First-principles data

Hf2 Nb1 S10 Zr2 (space group P-3m1), neutral zirconium vacancy (V_{Zr}), supercell size: 45 atoms; r2SCAN+SOC (remark: doubtful: the cells may differ in a second way, such as a distortion that only some of them made, so their differences needn't come from the stated change); density of states within about 0.4 eV of the Fermi level: 0.114 states/eV per atom
Sn2AsTe (space group P-3m1), Se substituting for Te (site 2 of 2), 1 in 9; LDA; density of states within about 0.4 eV of the Fermi level: 0.461 states/eV per atom
cobalt carbodiimide (space group P63/mmc), neutral nitrogen vacancy (V_{N}), supercell size: 32 atoms; r2SCAN; density of states within about 0.4 eV of the Fermi level: 0.324 states/eV per atom; spin polarisation near the Fermi level: 7.59 %; net spin moment of the cell: 19 μB; largest spin moment on one atom: 2.474 μB
B2 Gd1 Ru3 (space group P6/mmm), neutral boron vacancy (V_{B}), supercell size: 36 atoms; HSE06; density of states within about 0.4 eV of the Fermi level: 0.432 states/eV per atom; spin polarisation near the Fermi level: 31.90 %; net spin moment of the cell: 36.37 μB; largest spin moment on one atom: 7.238 μB
Hf1 Ni1 Ru1 Sc1 (space group F-43m), cobalt incorporated on the ruthenium sublattice (Co_{Ru}), 1 of 8 replaced; r2SCAN; density of states within about 0.4 eV of the Fermi level: 0.650 states/eV per atom
La1 Ni1 O3 (space group Imma), neutral interstitial lithium atom (Li_{i}), supercell size: 40 atoms; HSE06; density of states within about 0.4 eV of the Fermi level: 0.074 states/eV per atom; spin polarisation near the Fermi level: 100 %; net spin moment of the cell: 9 μB; largest spin moment on one atom: 1.348 μB
Ti4AuInC2 (space group P-6m2), Al substituting for In, 1 in 4; r2SCAN; density of states within about 0.4 eV of the Fermi level: 0.555 states/eV per atom
Ni5 Si1 Zr1 (space group P4/mmm), neutral nickel on the silicon site (Ni_{Si}), supercell size: 28 atoms; v2-sregTM; density of states within about 0.4 eV of the Fermi level: 0.503 states/eV per atom
Sc4 Si1 Te3 (space group I4/mmm), phosphorus incorporated on the tellurium sublattice (P_{Te}) (site 1 of 2), 1 of 15 replaced; MS1; density of states within about 0.4 eV of the Fermi level: 0.410 states/eV per atom
CaAu6Zn6 (space group C2/m), neutral Zn vacancy (site 1 of 2), 26-atom cell; LDA; density of states within about 0.4 eV of the Fermi level: 0.299 states/eV per atom
TiFeNiAl (space group F-43m), neutral Ni vacancy, 32-atom cell; r2SCAN+rVV10; density of states within about 0.4 eV of the Fermi level: 0.472 states/eV per atom; spin polarisation near the Fermi level: 28.04 %; net spin moment of the cell: 4.057 μB
L10 VIr (space group P4/mmm); HSE06; density of states within about 0.4 eV of the Fermi level: 0.781 states/eV per atom
fluorite-type PtSn2, lutetium incorporated on the platinum sublattice (Lu_{Pt}), 1 of 8 replaced; r2SCAN+SOC; density of states within about 0.4 eV of the Fermi level: 0.365 states/eV per atom
Ir2CuZn5 (space group I4/mmm), Rh substituting for Ir, 1 in 8; HSE06; density of states within about 0.4 eV of the Fermi level: 0.268 states/eV per atom
Lu5 Si3 (space group P63/mcm), arsenic incorporated on the silicon sublattice (As_{Si}), 8.33% As-doped; HISS; density of states within about 0.4 eV of the Fermi level: 0.377 states/eV per atom
MoCuAl10 (space group P-1), neutral B interstitial, 36-atom cell; r2SCAN+SOC; density of states within about 0.4 eV of the Fermi level: 0.420 states/eV per atom
S1 Se1 Sn2 Te2 (space group Pm); LDA; density of states within about 0.4 eV of the Fermi level: 0.302 states/eV per atom
Ca2Pd4CuAs3 (space group P-4m2), neutral Ca-on-Pd antisite (site 2 of 3), 30-atom cell; HSE06; density of states within about 0.4 eV of the Fermi level: 0.290 states/eV per atom
Bi2 Ca1 O8 Ru1 (space group P2/m), nitrogen incorporated on the oxygen sublattice (N_{O}) (site 1 of 3), 1 of 16 replaced; OFR2; density of states within about 0.4 eV of the Fermi level: 0.458 states/eV per atom
Ir1 Nb1 Ta2 (space group P42/mmc); r2SCAN+D3(BJ); density of states within about 0.4 eV of the Fermi level: 0.566 states/eV per atom
O5 Ru1 W1 (space group Amm2), selenium incorporated on the oxygen sublattice (Se_{O}) (next to 2 Ru and 1 W), 1 of 20 replaced; PBEsol (remark: doubtful: the cells may differ in a second way, such as a distortion that only some of them made, so their differences needn't come from the stated change); density of states within about 0.4 eV of the Fermi level: 0.253 states/eV per atom
O15 Ti8 (space group P-1), fluorine incorporated on the oxygen sublattice (F_{O}) (site 14 of 15), 1 of 30 replaced; HSE06 (remark: doubtful: the cell isn't fully relaxed); density of states within about 0.4 eV of the Fermi level: 0.006 states/eV per atom; net spin moment of the cell: 5 μB; largest spin moment on one atom: 0.705 μB
Hf1 Mg1 Ni4 (space group F-43m), neutral hafnium vacancy (V_{Hf}), supercell size: 24 atoms; mBEEF; density of states within about 0.4 eV of the Fermi level: 0.817 states/eV per atom
P1 Zn1 Zr3 (space group Cmcm); GAM (remark: doubtful: it relaxed to a cell whose proportions differ from the given one's by over 8%); density of states within about 0.4 eV of the Fermi level: 0.751 states/eV per atom
AlB2-type HfB2 (space group P6/mmm), W substituting for Hf, 1 in 8; PBEsol; density of states within about 0.4 eV of the Fermi level: 0.162 states/eV per atom
beta-Ti3Au, nickel incorporated on the titanium sublattice (Ni_{Ti}), 1 of 24 replaced; r2SCAN+rVV10; density of states within about 0.4 eV of the Fermi level: 0.962 states/eV per atom
In2 Mg3 Pd4 (space group P-3m1), neutral palladium on the indium site (Pd_{In}), supercell size: 36 atoms; PBEsol; density of states within about 0.4 eV of the Fermi level: 0.367 states/eV per atom
N1 O1 Sc2 (space group R-3m), zirconium incorporated on the scandium sublattice (Zr_{Sc}), 1 of 26 replaced; r2SCAN+SOC; density of states within about 0.4 eV of the Fermi level: 0.261 states/eV per atom
AlB2-type ScB2 (space group P6/mmm), Ga substituting for Sc, 5.56% Ga; r2SCAN+D3(BJ); density of states within about 0.4 eV of the Fermi level: 0.257 states/eV per atom
Ba2Au5Ag5 (space group Pmmm); MGGAC; density of states within about 0.4 eV of the Fermi level: 0.398 states/eV per atom
MnFeGa12 (space group Amm2), neutral Ga vacancy (next to 1 Fe, 9 Ga and 1 Mn), 28-atom cell; OFR2 (remark: doubtful: a label or description may not fit the structure that was computed); density of states within about 0.4 eV of the Fermi level: 0.371 states/eV per atom
Cr6 Pd1 Rh1 (space group Pm-3); MS1; density of states within about 0.4 eV of the Fermi level: 1.247 states/eV per atom; energy of mixing from Cr3Rh and Cr3Pd in the Pm-3n structure: -2.747 meV/atom